{"compound": "Hf on Si's site near the interface of SiO2 on Si(001) (model 3)", "system": "a-SiO₂ side, 1.7 Å from interface 2, site with 4 O nearest neighbors", "method": "r²SCAN", "remark": "one site in one model; shallow levels aren't counted", "thermodynamically stable charge state across the entire band gap of Si [e]": 0.00}